First-principles data

Q: What does DFT-PBEsol give for MnBi (P63/mmc) (+2.4% biaxial strain in the (0001) plane, other dimensions held) (remark: doubtful)?
A: The E_strained − E_unstrained is 11.38 meV/atom.

Task: estimate the DFT-PBEsol result for Ti2Si3C5 (R3m) (ε_biax = +2.4% in the (0001) plane, all other strains zero).
Answer: E_strained − E_unstrained 18.50 meV/atom and mean biaxial stress (tension positive) 10.46 GPa

Q: What does DFT-PBE give for CdHgSTe (Pmm2) (under biaxial strain of +1% in the (001) plane)?
A: The E_strained − E_unstrained is 0.706 meV/atom and the mean biaxial stress (tension positive) is 0.396 GPa.

Q: What does DFT-PBE give for Li4AgF5 (C2/m) (under biaxial strain of +1.5% in the (001) plane)?
A: The E_strained − E_unstrained is 1.395 meV/atom and the mean biaxial stress (tension positive) is 1.357 GPa.